Calculated properties

crystal	symmetry	functional	remark	energy of mixing from CdSe and MgSe in the P63mc structure [meV/atom]
Mg2CdSe3	Cmc21	LDA	doubtful: it includes the strain energy of another functional's geometry	5.124